Simulation summary

HfTiSi2 in Pmc21 | r2SCAN meta-GGA | electronic density of states at the Fermi level N(EF): 0.22 per eV per atom
TiPt2Ga2 in No. 59 | r2SCAN meta-GGA | electronic density of states at the Fermi level N(EF): 0.47 per eV per atom
Sr2Au6GaSn in No. 59 | r2SCAN meta-GGA | electronic density of states at the Fermi level N(EF): 0.34 per eV per atom
Y3ScZn2 in No. 123 | r2SCAN meta-GGA | electronic density of states at the Fermi level N(EF): 0.83 per eV per atom
PdAuF4 in No. 15 | r2SCAN meta-GGA | electronic density of states at the Fermi level N(EF): 0.31 per eV per atom
Ta2VPd9 in No. 123 | r2SCAN meta-GGA | electronic density of states at the Fermi level N(EF): 0.22 per eV per atom
Y3RhSn2 in No. 62 | r2SCAN meta-GGA | electronic density of states at the Fermi level N(EF): 0.40 per eV per atom
Ca3ZnAl4 in No. 59 | r2SCAN meta-GGA | electronic density of states at the Fermi level N(EF): 0.23 per eV per atom